Zn replacing Ti in anatase titanium dioxide (charge -1, spin 1/2, about C2v symmetry, nucleus: Zn with 6 O at 2.01 to 2.21 Å, part of the defect, 2.21 Å from the atom with the most spin) was studied in HSE06 (remark: this charge is never the stable one), where its ⁶⁷Zn electric quadrupole coupling e²qQ/h equals 12.5 MHz, its η_Q equals 0.42, its spin density integrated over the atom's Voronoi cell equals 0.000 electrons, its N_s↑ − N_s↓ in the atom's PAW sphere equals -0.002 electrons, its p-orbital spin population in the atom's PAW sphere equals -0.002 electrons and its d-orbital spin population in the atom's PAW sphere equals 0.004 electrons. Within LAK on r²SCAN geometries, a Ga atom (bonded to 5 O; 2.51 Å from the defect) at interstitial H (charge -1; as a hydroxyl; nearest metals Ga at 2.2 Å, Zn at 2.4 Å, Zn at 2.5 Å, Ga at 2.5 Å and Zn at 2.6 Å) in amorphous In-Ga-Zn oxide (In:Ga:Zn = 1:2:1) (remark: such values missed their lab check; a learned potential made the glass; metals trap two of the electrons, and in HSE06 such forms are almost never as stable as charge +1; includes a lasting rearrangement of the glass) is found to have a C_Q(⁷¹Ga) of 9.3 MHz.